Computed values

Task: estimate the MACE-MPA-0 (machine-learned potential) result for HfSe [P63/mmc] (on the lattice of TiSe).
Answer: lowest optical phonon at the zone centre (negative if imaginary) 141.5 cm⁻¹

Q: What does HSE03+SOC give for MoW3N4 [Amm2]?
A: The computed band gap is 0.0 eV.

Task: estimate the HSE06 result for Mg3TaPd4 [P4/mmm].
Answer: volume 16 Å³/atom

Q: What does rVV10 give for HfSnSe3S [Cm, #8]?
A: The hole mass (harmonic mean over directions) is 0.690 m_e, the shear modulus (Hill average) is 17.89 GPa, the Young's modulus (Hill average) is 45.66 GPa, the highest zone-centre vibration of the computed cell is 285.1 cm⁻¹, the energy of mixing from HfSnS4 and HfSnSe4 in the P3m1 structure is 4.459 meV/atom and the Poisson's ratio (Hill average) is 0.276.

Task: estimate the HSE06+BSE result for BiPO4 [Cmcm, #63].
Answer: binding energy of the lowest direct exciton 0.607 eV, energy of the lowest bright exciton 4.908 eV and refractive index at 589 nm with excitons 2.131

Q: What does PBEsol give for Cd5S4Te [R3m]?
A: The energy of formation is -0.6 eV/atom.

Q: What does PET-OMat-S (machine-learned potential) give for Ti2CuGe [P4/mmm, #123] (+0.5% biaxial strain in the (001) plane)?
A: The energy relative to the unstrained cell is 0.245 meV/atom and the mean in-plane stress, positive in tension is 0.514 GPa.

Q: What does PBEsol give for Pt2AgGa [P4/mmm, #123]?
A: The lowest optical phonon at the zone centre (negative if imaginary) is 68.64 cm⁻¹, the resistivity from phonons at 300 K (in the basal plane) is 4.194 μΩ cm, the resistivity from phonons at 300 K (along c) is 3.262 μΩ cm, the electron-phonon coupling constant λ is 0.154 and the electrons' mean free path at 300 K is 33.35 nm.

Task: estimate the HISS result for FeSi [P6/mmm, #191].
Answer: computed band gap 0.0 eV
Experimentally, FeSi (ε, B20, P213) has a band gap of 0.06 eV.

Task: estimate the PBEsol result for Zr3ZnPtNiAl3 [P-6, #174].
Answer: shear modulus (Hill average) 70.61 GPa, Young's modulus (Hill average) 181.9 GPa, elastic constant C11 223.6 GPa, elastic constant C12 89.14 GPa, elastic constant C13 118.8 GPa and elastic constant C33 185.5 GPa

Task: estimate the r2SCAN result for Y2BiO2 [I4/mmm, #139] (+2.4% biaxial strain in the (100) plane, other dimensions held).
Answer: density of states within about 0.2 eV of the Fermi level 0.122 states/eV per atom and mean in-plane stress, positive in tension 3.414 GPa

Q: What does PET-MAD-S 1.6 (machine-learned potential) give for NbRuRhAl [P4mm, #99]?
A: The shear modulus (Hill average) is 57.73 GPa, the Young's modulus (Hill average) is 157.6 GPa, the elastic constant C11 is 219.2 GPa, the elastic constant C12 is 162.7 GPa, the elastic constant C13 is 185.0 GPa and the elastic constant C33 is 284.6 GPa.

Task: estimate the PET-OMat-S (machine-learned potential) result for SnSiO4 [Cmmm] (+1% uniaxial strain along [001]).
Answer: mean lattice thermal conductivity at 300 K 19.52 W/(m K) and mean lattice thermal conductivity at 300 K with a single isotope of each element 20.19 W/(m K)

Q: What does optB88-vdW give for Nb4Rh4SbAs3 [P-43m, #215]?
A: The volume is 19 Å³/atom.

Task: estimate the AM05 result for Rh2Zn4GeSi [P-6m2].
Answer: computed band gap 0.0 eV

Task: estimate the SOGGA result for GeSi10C [P3m1, #156] (-3% biaxial strain in the (0001) plane, other dimensions held).
Answer: energy relative to the unstrained cell 25.42 meV/atom and mean in-plane stress, positive in tension -7.544 GPa